Crystal, Case, Theory, Remark, "Common logarithm of the fraction of sites occupied by the intact molecule at equilibrium at 250 °C, disregarding reactions"
amorphous SiO2 with 4.1 Si-CH3 per nm², "HfCl4 adsorbed, 1.45 nm² cell, gas at 10 Pa", transition-state theory on HSE06-D3(BJ)//r2SCAN+rVV10, not checked against measurements; one patch of a glass that a learned potential made; the slab may have a lower form, -3.6